Simulation summary

Formula; Theory; Shortest bond from adsorbate C to surface Mo [Å]; Shortest bond from adsorbate H to surface Mo [Å]; Shortest bond from adsorbate O to surface Mo [Å]; C-H bond length within the adsorbate [Å]; Longest C-C bond length within the adsorbate [Å]; C-O bond length within the adsorbate [Å]
CHCHCHCCCHO/Mo(110) adsorption system; rev-vdW-DF2; 2.10; 2.01; 2.16; 1.16; 1.44; 1.41